Simulation summary

monoclinic YAg3P2S8 in C2/c, #15 was studied in r2SCAN shifted to the HSE06 gap, where its E_onset (direct absorption, α = 1/μm) equals 3.22 eV, its calculated offset of the absorption onset above the band gap equals 0.22 eV, its E_onset (direct absorption, α = 10/μm) equals 3.81 eV, its optical absorption coefficient for vertical transitions at a wavelength of 589 nm equals 0.00 per μm and its η_max of an ideal 0.5 μm thick solar cell (direct transitions only) equals 2.6 %.

tetragonal Cs2SrSnO4 in I-4, #82 was studied in r2SCAN shifted to the HSE06 gap, where its E_onset (direct absorption, α = 1/μm) equals 4.70 eV, its calculated offset of the absorption onset above the band gap equals 0.45 eV, its E_onset (direct absorption, α = 10/μm) equals 5.16 eV, its optical absorption coefficient for vertical transitions at a wavelength of 589 nm equals 0.00 per μm and its η_max of an ideal 0.5 μm thick solar cell (direct transitions only) equals 0.0 %.

Within r2SCAN shifted to the HSE06 gap, TaSbO5 in C2/c is found to have an E_onset (direct absorption, α = 1/μm) of 5.13 eV, a calculated offset of the absorption onset above the band gap of 0.74 eV, an E_onset (direct absorption, α = 10/μm) of 5.86 eV, an optical absorption coefficient for vertical transitions at a wavelength of 589 nm of 0.00 per μm and a η_max of an ideal 0.5 μm thick solar cell (direct transitions only) of 0.0 %.

inverse spinel CuGa2O4 in Imma was studied in r2SCAN shifted to the HSE06 gap, where its E_onset (direct absorption, α = 1/μm) equals 3.21 eV, its calculated offset of the absorption onset above the band gap equals 0.00 eV, its E_onset (direct absorption, α = 10/μm) equals 3.31 eV, its optical absorption coefficient for vertical transitions at a wavelength of 589 nm equals 0.00 per μm and its η_max of an ideal 0.5 μm thick solar cell (direct transitions only) equals 2.6 %.

monoclinic Cs6Cl5F in C2/m, #12 was studied in r2SCAN+rVV10 shifted to the HSE06 gap, where its E_onset (direct absorption, α = 1/μm) equals 6.32 eV, its calculated offset of the absorption onset above the band gap equals 0.06 eV, its E_onset (direct absorption, α = 10/μm) equals 6.76 eV, its optical absorption coefficient for vertical transitions at a wavelength of 589 nm equals 0.00 per μm and its η_max of an ideal 0.5 μm thick solar cell (direct transitions only) equals 0.0 %.

monoclinic NaLiCuBr3 in P21/m, #11 was studied in r2SCAN shifted to the HSE06 gap, where its E_onset (direct absorption, α = 1/μm) equals 3.68 eV, its calculated offset of the absorption onset above the band gap equals 0.33 eV, its E_onset (direct absorption, α = 10/μm) equals 5.63 eV, its optical absorption coefficient for vertical transitions at a wavelength of 589 nm equals 0.00 per μm and its η_max of an ideal 0.5 μm thick solar cell (direct transitions only) equals 1.1 %.

rhombohedral Ni2Ge(BO3)2 in R-3, #148 was studied in r2SCAN+U+rVV10 shifted to the HSE06 gap, where its E_onset (direct absorption, α = 1/μm) equals 4.03 eV, its calculated offset of the absorption onset above the band gap equals 0.04 eV, its E_onset (direct absorption, α = 10/μm) equals 4.15 eV, its optical absorption coefficient for vertical transitions at a wavelength of 589 nm equals 0.00 per μm and its η_max of an ideal 0.5 μm thick solar cell (direct transitions only) equals 0.0 %.

Within r2SCAN shifted to the HSE06 gap, tetragonal Mg30CdZnO32 in P4/mmm, #123 is found to have an E_onset (direct absorption, α = 1/μm) of 6.13 eV, a calculated offset of the absorption onset above the band gap of 0.40 eV, an E_onset (direct absorption, α = 10/μm) of 6.61 eV, an optical absorption coefficient for vertical transitions at a wavelength of 589 nm of 0.00 per μm and a η_max of an ideal 0.5 μm thick solar cell (direct transitions only) of 0.0 %.

CH3NH3F in R3m was studied in r2SCAN+rVV10 shifted to the HSE06 gap, where its E_onset (direct absorption, α = 1/μm) equals 8.46 eV, its calculated offset of the absorption onset above the band gap equals 0.43 eV, its E_onset (direct absorption, α = 10/μm) equals 9.07 eV, its optical absorption coefficient for vertical transitions at a wavelength of 589 nm equals 0.00 per μm and its η_max of an ideal 0.5 μm thick solar cell (direct transitions only) equals 0.0 %.

Within r2SCAN shifted to the HSE06 gap, gamma-Na2B4O7 is found to have an E_onset (direct absorption, α = 1/μm) of 7.62 eV, a calculated offset of the absorption onset above the band gap of 0.82 eV, an E_onset (direct absorption, α = 10/μm) of 8.31 eV, an optical absorption coefficient for vertical transitions at a wavelength of 589 nm of 0.00 per μm and a η_max of an ideal 0.5 μm thick solar cell (direct transitions only) of 0.0 %.

Within r2SCAN+rVV10 shifted to the HSE06 gap, triclinic C7H10O5 in P1, #1 is found to have an E_onset (direct absorption, α = 1/μm) of 6.64 eV, a calculated offset of the absorption onset above the band gap of 0.00 eV, an E_onset (direct absorption, α = 10/μm) of 7.46 eV, an optical absorption coefficient for vertical transitions at a wavelength of 589 nm of 0.00 per μm and a η_max of an ideal 0.5 μm thick solar cell (direct transitions only) of 0.0 %.

monoclinic Rb2K3IO6 in C2/m, #12 was studied in r2SCAN shifted to the HSE06 gap, where its E_onset (direct absorption, α = 1/μm) equals 4.43 eV, its calculated offset of the absorption onset above the band gap equals 0.88 eV, its E_onset (direct absorption, α = 10/μm) equals 5.16 eV, its optical absorption coefficient for vertical transitions at a wavelength of 589 nm equals 0.00 per μm and its η_max of an ideal 0.5 μm thick solar cell (direct transitions only) equals 0.0 %.

Within r2SCAN+rVV10 shifted to the HSE06 gap, BaMgS2 in Pmmn is found to have an E_onset (direct absorption, α = 1/μm) of 3.61 eV, a calculated offset of the absorption onset above the band gap of 0.39 eV, an E_onset (direct absorption, α = 10/μm) of 4.38 eV, an optical absorption coefficient for vertical transitions at a wavelength of 589 nm of 0.00 per μm and a η_max of an ideal 0.5 μm thick solar cell (direct transitions only) of 0.8 %.

Within r2SCAN shifted to the HSE06 gap, trirutile Li2TiF6 is found to have an E_onset (direct absorption, α = 1/μm) of 6.96 eV, a calculated offset of the absorption onset above the band gap of 0.17 eV, an E_onset (direct absorption, α = 10/μm) of 7.19 eV, an optical absorption coefficient for vertical transitions at a wavelength of 589 nm of 0.00 per μm and a η_max of an ideal 0.5 μm thick solar cell (direct transitions only) of 0.0 %.

trigonal BaThV2O8 in P-3m1, #164 was studied in r2SCAN shifted to the HSE06 gap, where its E_onset (direct absorption, α = 1/μm) equals 5.22 eV, its calculated offset of the absorption onset above the band gap equals 0.06 eV, its E_onset (direct absorption, α = 10/μm) equals 5.33 eV, its optical absorption coefficient for vertical transitions at a wavelength of 589 nm equals 0.00 per μm and its η_max of an ideal 0.5 μm thick solar cell (direct transitions only) equals 0.0 %.

rhombohedral Ra2SrV2O8 in R3m, #160 was studied in r2SCAN shifted to the HSE06 gap, where its E_onset (direct absorption, α = 1/μm) equals 5.36 eV, its calculated offset of the absorption onset above the band gap equals 0.03 eV, its E_onset (direct absorption, α = 10/μm) equals 5.46 eV, its optical absorption coefficient for vertical transitions at a wavelength of 589 nm equals 0.00 per μm and its η_max of an ideal 0.5 μm thick solar cell (direct transitions only) equals 0.0 %.

triclinic C7H14N4O3 in P-1, #2 was studied in r2SCAN+rVV10 shifted to the HSE06 gap, where its E_onset (direct absorption, α = 1/μm) equals 4.53 eV, its calculated offset of the absorption onset above the band gap equals 0.19 eV, its E_onset (direct absorption, α = 10/μm) equals 4.59 eV, its optical absorption coefficient for vertical transitions at a wavelength of 589 nm equals 0.00 per μm and its η_max of an ideal 0.5 μm thick solar cell (direct transitions only) equals 0.0 %.

Within r2SCAN+rVV10 shifted to the HSE06 gap, orthorhombic Rb2S5 in P212121, #19 is found to have an E_onset (direct absorption, α = 1/μm) of 2.82 eV, a calculated offset of the absorption onset above the band gap of 0.09 eV, an E_onset (direct absorption, α = 10/μm) of 3.13 eV, an optical absorption coefficient for vertical transitions at a wavelength of 589 nm of 0.00 per μm and a η_max of an ideal 0.5 μm thick solar cell (direct transitions only) of 6.6 %.

Within r2SCAN shifted to the HSE06 gap with spin–orbit coupling, monoclinic NaPb2ICl4 in C2/m, #12 is found to have an E_onset (direct absorption, α = 1/μm) of 2.85 eV, a calculated offset of the absorption onset above the band gap of 0.12 eV, an E_onset (direct absorption, α = 10/μm) of 3.14 eV, an optical absorption coefficient for vertical transitions at a wavelength of 589 nm of 0.00 per μm and a η_max of an ideal 0.5 μm thick solar cell (direct transitions only) of 5.9 %.

rhombohedral AgTaWO6 in R3, #146 was studied in r2SCAN shifted to the HSE06 gap, where its E_onset (direct absorption, α = 1/μm) equals 3.24 eV, its calculated offset of the absorption onset above the band gap equals 0.07 eV, its E_onset (direct absorption, α = 10/μm) equals 3.63 eV, its optical absorption coefficient for vertical transitions at a wavelength of 589 nm equals 0.00 per μm and its η_max of an ideal 0.5 μm thick solar cell (direct transitions only) equals 2.4 %.

trigonal PdSnF6 in P-31c, #163 was studied in r2SCAN shifted to the HSE06 gap, where its E_onset (direct absorption, α = 1/μm) equals 4.26 eV, its calculated offset of the absorption onset above the band gap equals 0.08 eV, its E_onset (direct absorption, α = 10/μm) equals 4.35 eV, its optical absorption coefficient for vertical transitions at a wavelength of 589 nm equals 0.00 per μm and its η_max of an ideal 0.5 μm thick solar cell (direct transitions only) equals 0.0 %.

Within r2SCAN shifted to the HSE06 gap, hexagonal Sr5O(PO4)3 in P63/m, #176 is found to have an E_onset (direct absorption, α = 1/μm) of 3.36 eV, a calculated offset of the absorption onset above the band gap of 0.09 eV, an E_onset (direct absorption, α = 10/μm) of 9.09 eV, an optical absorption coefficient for vertical transitions at a wavelength of 589 nm of 0.00 per μm and a η_max of an ideal 0.5 μm thick solar cell (direct transitions only) of 1.8 %.

Within r2SCAN+rVV10 shifted to the HSE06 gap, ZnCl2 in P42/nmc is found to have an E_onset (direct absorption, α = 1/μm) of 5.43 eV, a calculated offset of the absorption onset above the band gap of 0.03 eV, an E_onset (direct absorption, α = 10/μm) of 6.33 eV, an optical absorption coefficient for vertical transitions at a wavelength of 589 nm of 0.00 per μm and a η_max of an ideal 0.5 μm thick solar cell (direct transitions only) of 0.0 %.

rhombohedral AcFe3(BO3)4 in R32, #155 was studied in r2SCAN+U shifted to the HSE06 gap, where its E_onset (direct absorption, α = 1/μm) equals 3.75 eV, its calculated offset of the absorption onset above the band gap equals 0.11 eV, its E_onset (direct absorption, α = 10/μm) equals 4.16 eV, its optical absorption coefficient for vertical transitions at a wavelength of 589 nm equals 0.00 per μm and its η_max of an ideal 0.5 μm thick solar cell (direct transitions only) equals 0.4 %.

Within r2SCAN+rVV10 shifted to the HSE06 gap, monoclinic C4H14Cl4HgN2 in P21/c, #14 is found to have an E_onset (direct absorption, α = 1/μm) of 4.34 eV, a calculated offset of the absorption onset above the band gap of 0.96 eV, an E_onset (direct absorption, α = 10/μm) of 4.41 eV, an optical absorption coefficient for vertical transitions at a wavelength of 589 nm of 0.00 per μm and a η_max of an ideal 0.5 μm thick solar cell (direct transitions only) of 0.0 %.

Within r2SCAN shifted to the HSE06 gap, monoclinic CsNb(PO4)2 in C2/m, #12 is found to have an E_onset (direct absorption, α = 1/μm) of 4.43 eV, a calculated offset of the absorption onset above the band gap of 0.17 eV, an E_onset (direct absorption, α = 10/μm) of 4.59 eV, an optical absorption coefficient for vertical transitions at a wavelength of 589 nm of 0.00 per μm and a η_max of an ideal 0.5 μm thick solar cell (direct transitions only) of 0.0 %.

beta-Cs2I4O11 was studied in r2SCAN shifted to the HSE06 gap, where its E_onset (direct absorption, α = 1/μm) equals 4.42 eV, its calculated offset of the absorption onset above the band gap equals 0.09 eV, its E_onset (direct absorption, α = 10/μm) equals 4.63 eV, its optical absorption coefficient for vertical transitions at a wavelength of 589 nm equals 0.00 per μm and its η_max of an ideal 0.5 μm thick solar cell (direct transitions only) equals 0.0 %.

tetragonal Zn2MnO4 in P4322, #95 was studied in r2SCAN+U shifted to the HSE06 gap, where its E_onset (direct absorption, α = 1/μm) equals 3.39 eV, its calculated offset of the absorption onset above the band gap equals 0.10 eV, its E_onset (direct absorption, α = 10/μm) equals 3.79 eV, its optical absorption coefficient for vertical transitions at a wavelength of 589 nm equals 0.00 per μm and its η_max of an ideal 0.5 μm thick solar cell (direct transitions only) equals 1.8 %.

rhombohedral CaZrO3 in R3c, #161 was studied in r2SCAN shifted to the HSE06 gap, where its E_onset (direct absorption, α = 1/μm) equals 6.18 eV, its calculated offset of the absorption onset above the band gap equals 0.11 eV, its E_onset (direct absorption, α = 10/μm) equals 6.28 eV, its optical absorption coefficient for vertical transitions at a wavelength of 589 nm equals 0.00 per μm and its η_max of an ideal 0.5 μm thick solar cell (direct transitions only) equals 0.0 %.

Within r2SCAN+U shifted to the HSE06 gap, tetragonal MgFeCrO4 in P4122, #91 is found to have an E_onset (direct absorption, α = 1/μm) of 3.44 eV, a calculated offset of the absorption onset above the band gap of 0.28 eV, an E_onset (direct absorption, α = 10/μm) of 3.67 eV, an optical absorption coefficient for vertical transitions at a wavelength of 589 nm of 0.00 per μm and a η_max of an ideal 0.5 μm thick solar cell (direct transitions only) of 1.6 %.

orthorhombic Rb3AuI2 in Immm, #71 was studied in r2SCAN+rVV10 shifted to the HSE06 gap, where its E_onset (direct absorption, α = 1/μm) equals 3.98 eV, its calculated offset of the absorption onset above the band gap equals 0.03 eV, its E_onset (direct absorption, α = 10/μm) equals 4.02 eV, its optical absorption coefficient for vertical transitions at a wavelength of 589 nm equals 0.00 per μm and its η_max of an ideal 0.5 μm thick solar cell (direct transitions only) equals 0.0 %.

monoclinic Ag2Zn(CO3)2 in C2/m, #12 was studied in r2SCAN shifted to the HSE06 gap, where its E_onset (direct absorption, α = 1/μm) equals 4.14 eV, its calculated offset of the absorption onset above the band gap equals 1.01 eV, its E_onset (direct absorption, α = 10/μm) equals 5.97 eV, its optical absorption coefficient for vertical transitions at a wavelength of 589 nm equals 0.00 per μm and its η_max of an ideal 0.5 μm thick solar cell (direct transitions only) equals 0.1 %.